1. Rh5Ti4Sc (P4/mmm): HSE12s density of states within about 0.2 eV of the Fermi level 0.697 states/eV per atom
2. MoP (P3m1), La substituting for Mo, 1 in 18: r2SCAN+rVV10+SOC (remark: doubtful: it includes the strain energy of another functional's geometry) substitution energy 2.55 eV
3. Hf3ZrC2Sn2 (P3m1): PBEsol density of states within about 0.2 eV of the Fermi level 0.381 states/eV per atom, shear modulus (Hill average) 94.86 GPa, Young's modulus (Hill average) 234.1 GPa, elastic constant C11 261.4 GPa, elastic constant C12 63.65 GPa, elastic constant C13 101.6 GPa
4. Zr3Zn4In2 (C2/m), (010) surface, 6.6 Å film: PBEsol density of states within about 0.2 eV of the Fermi level 1.000 states/eV per atom
5. ordered CaGa1.5Al0.5(010) (Cm), 9.0 Å thick film: r2SCAN+D3(BJ) work function 3.76 eV
6. CuGe2P3 (Cc): WC computed band gap 0.00 eV; vs measured: CuGe2P3 (phase not stated): band gap = 0.9 eV (298 K)
7. ordered Mg0.5Zn0.5O(100) (Pmmn), 9.0 Å thick film: rigid-ion Morse (force field) surface energy 1.98 J/m2
8. PtGaGe (F-43m), Au substituting for Pt, 1 in 8: r2SCAN+SOC (remark: doubtful) substitution energy 1.09 eV
9. AuSrAs (P-6m2), point defect Zn_Au (site 2 of 2), 1 out of 12: r2SCAN lattice constant a 4.463 Å, lattice constant c 12.93 Å, mean distance from the doped site to its 3 nearest neighbours 2.515 Å, change in volume per atom -0.197 %
10. Ag2In (I41/amd): vdW-DF2 density of states within about 0.4 eV of the Fermi level 0.310 states/eV per atom
11. NiCo3V2Si6 (R3m), point defect v_Si (q = 0) (site 3 of 6), 36-atom simulation cell, with respect to the elemental phases: HSE06 (remark: doubtful: it includes the strain energy of another functional's geometry) defect formation energy 3.60 eV
12. GaIn2Ba (Amm2): PET-OMAD-S (machine-learned potential) lowest optical phonon at the zone centre (negative if imaginary) 48.00 cm⁻¹
13. PbCdZn2Se4 (I-4), (100) surface, 15.3 Å film: vdW-DF2 electron affinity 4.20 eV
14. ordered GaP0.75Sb0.25 (Amm2), point defect As_Sb, 1 out of 4: r2SCAN lattice constant a 3.952 Å, lattice constant b 7.921 Å, lattice constant c 11.19 Å, mean distance from the doped site to its 4 nearest neighbours 2.413 Å, change in volume per atom -1.689 %
15. CdPb2Se2Te (Immm): PBEsol bulk modulus 54 GPa
16. Pt7Ag5 (C2/m), (001) surface, 13.7 Å film: v2-sregTM density of states within about 0.2 eV of the Fermi level 0.616 states/eV per atom
17. ZnPd2Ba6, (11-20) film, thickness: approx. 8 Å, indexing: ordered cell: PBEsol computed band gap 0.00 eV
18. Mo3W2Nb (Cmmm), point defect W_Mo (q = 0) (next to 4 Mo and 4 W), 36-atom simulation cell, with respect to the elemental phases: HSE06 (remark: doubtful: it includes the strain energy of another functional's geometry) defect formation energy -0.07 eV
19. Al2RuTi (F-43m), point defect Ti_Ru (q = 0), supercell of 32 atoms: LDA (remark: doubtful: the moment doesn't fit the electron count, so bands are partly filled on this k-mesh) computed gap between filled and empty levels 0.000 eV
20. Ga2CuAu4(110) (Pbam), 10.9 Å thick film: HSEsol work function 4.90 eV
21. Mg3FeO4 (Pm-3m): r2SCAN density of states within about 0.4 eV of the Fermi level 0.325 states/eV per atom, spin polarisation near the Fermi level -99.96 %, largest spin moment on one atom 3.642 μB, energy of mixing from FeO and MgO in the Fm-3m structure 45.70 meV/atom
22. TlTm, (110) film, thickness ~11 Å, Hg replacing the outermost Tl atoms: HSE12s net moment 0.89 μB/atom
23. MnCoSn4 (I422): r2SCAN net moment 0.72 μB/atom
24. Pt5Co4Fe (Pmmm): PBEsol lowest optical phonon at the zone centre (negative if imaginary) 50.77 cm⁻¹